gas-phase dissociative electron attachment e⁻ + SiH(OEt) → Si(OEt)⁻ + H / CCSD(T)//ωB97X-D3(BJ) (remark: not checked against measurements) / E<sub>th</sub> (thermochemical, 0 K) 2.74 eV
gaseous TaBr2⁻, triplet, anion of: tantalum dibromide / ωB97X-D3(BJ) (remark: a ground state's spin is unsure) / harmonic vibrational wavenumber (mode 1 of 4, in increasing order) 43 cm-1 / harmonic vibrational wavenumber (mode 2 of 4, in increasing order) 43 cm-1 / harmonic vibrational wavenumber (mode 3 of 4, in increasing order) 199 cm-1 / harmonic vibrational wavenumber (mode 4 of 4, in increasing order) 250 cm-1
conversion of aqueous [Co(H<sub>2</sub>O)<sub>6</sub>]²⁺ to [Co(C<sub>6</sub>H<sub>4</sub>N<sub>3</sub>)(H<sub>2</sub>O)<sub>5</sub>]⁺ by uptake of C<sub>6</sub>H<sub>4</sub>N<sub>3</sub>⁻ and loss of H<sub>2</sub>O, ligand, in any protonation state: benzotriazole / ωB97M-V/C-PCM//B3LYP-D4 with no outer waters (remark: the same calculation in ωB97M-V/SMD missed its lab check) / log stability constant (log₁₀ K) at 25 °C 9.7
surface-hydroxylated m-HfO<sub>2</sub>(-111) (2.3 OH_t and 2.3 OH_br per nm²), Ga atom (bonded to 3 C, and to O of the surface) of intact adsorbed GaMe3, adsorbed at a surface density of 0.76 × 10¹⁴ per cm² / r2SCAN ΔSCF on r2SCAN+rVV10 geometries (remark: not checked against measurements) / shift in gallium 2p3/2 core-electron binding energy (ΔCEBE) from Ga bonded to 3 C in the free Ga(CH₃)₃ molecule -1.88 eV / initial-state part of the Ga 2p3/2 shift (relative to Ga bonded to 3 C in gaseous GaMe3) -0.69 eV / final-state (screening) part of the Ga 2p3/2 shift (relative to Ga bonded to 3 C in gaseous GaMe3) -1.19 eV
clean Ru(0001), reaction [C2H5O]* + Hf(NMe2)4 → NMe2* + [C2H5O]Hf(NMe2)3 (Hf(NMe2)4 = tetrakis(dimethylamido)hafnium) at a full inhibitor layer of ethanol (bound by EtOH → C2H5O* + ½ H2; 5.7 per nm²), less one molecule per cell,, 1.57 nm² periodic slab, gas held at 10 Pa / transition-state theory on r2SCAN+rVV10 (remark: not checked against measurements; from a constrained structure, not a true saddle; the top may be a constrained point on the way into the layer; with estimated vibrations) / log10 of the first-order pre-exponential factor for reaction of the adsorbed species in s⁻¹ at 250 °C 8.6 / log10(k/s⁻¹) from the adsorbed state at 250 °C -2.3
the reaction BH2OC(CF3)(CHC(CF3)(O))* → BHOC(CF3)(CHC(CF3)(O))* + H* on Ir(111) / rev-vdW-DF2 (remark: not checked against measurements; a bond is so stretched that an adsorbate may be little more than its pieces) / surface reaction energy ΔE, each adsorbate in its own cell -0.47 eV
GaN, V<sub>Ga</sub>-Al<sub>Ga</sub> complex, charge 0, spin 3/2, about Cs symmetry, nucleus: Al with 4 N at 1.87 to 1.91 Å, part of the defect, 4.7 Å from the atom with the most spin / PBEsol on HSE06 geometries / ²⁷Al quadrupolar coupling constant 3.16 MHz / Voronoi spin population of the atom 0.003 electrons
Si, Pt<sub>Si</sub>-Al<sub>Si</sub> complex, q = +1 / r²SCAN (remark: such values missed their lab check; one k-point can split like atoms by about 0.3 eV; the frozen core may make Si's shifts 10 to 20% too large) / ΔE<sub>B</sub>(Si 2p) relative to the perfect crystal (initial state, mean of 3 atoms 2.9 Å from the defect centre) 0.59 eV / ΔE<sub>B</sub>(Si 2p) relative to the perfect crystal (initial state, mean of 3 atoms 3.1 Å from the defect centre) -0.13 eV / ΔE<sub>B</sub>(Si 2p) relative to the perfect crystal (initial state, mean of 5 atoms 4.0 Å from the defect centre) 0.30 eV / ΔE<sub>B</sub>(Si 2p) relative to the perfect crystal (initial state, mean of 3 atoms 4.8 Å from the defect centre) 0.28 eV